First-principles data

We ran PET-MAD-S 1.6+D3(BJ) (machine-learned potential) on Ca2In2S5 (#164) (biaxially strained by -0.8% in the (0001) plane) (remark: without LO-TO splitting) and found that its ω_max(Γ) is 409 1/cm. When K2HfCl2I4 (#12) is calculated with SevenNet-0 (machine-learned potential) (remark: without LO-TO splitting), the ω_max(Γ) is 283 1/cm. We ran DFT-PBEsol on BaSrB2S5 (#1) (remark: without LO-TO splitting) and found that its ω_max(Γ) is 919 1/cm. When Pb3Sn2S3Se2 (#160) (pressure: 2 GPa) is calculated with N12 (remark: without LO-TO splitting), the ω_max(Γ) is 227 1/cm. When Ca2ZrSnN4 (P2/m) is calculated with DFT-PBEsol (remark: without LO-TO splitting), the ω_max(Γ) is 607 1/cm. When Cr2Co (#227) (biaxially strained by -0.5% in the (111) plane) is calculated with DFT-HSE06 (remark: without LO-TO splitting), the ω_max(Γ) is 314 1/cm. We ran PET-MAD-S 1.6 (machine-learned potential) on Lu2PdAl6 (#164) (remark: without LO-TO splitting) and found that its ω_max(Γ) is 342 1/cm. When MgYAu2Cd2 (#164) is calculated with DFT-r2SCAN (remark: without LO-TO splitting), the ω_max(Γ) is 227 1/cm. When CoGe2 (#64) (biaxially strained by -1.5% in the (100) plane) is calculated with PET-MAD-S 1.6 (machine-learned potential) (remark: without LO-TO splitting), the ω_max(Γ) is 288 1/cm. When PbSi3CGe3 (#25) (biaxially strained by +2.4% in the (100) plane) is calculated with GFN1-xTB (tight binding) (remark: without LO-TO splitting), the ω_max(Γ) is 702 1/cm. When BaGe2 (P-3m1) (on the lattice of BaSi2) is calculated with HISS (remark: without LO-TO splitting), the ω_max(Γ) is 267 1/cm. We ran DFT-PBEsol on BaSr2CdTe4 (#65) (remark: without LO-TO splitting) and found that its ω_max(Γ) is 144 1/cm.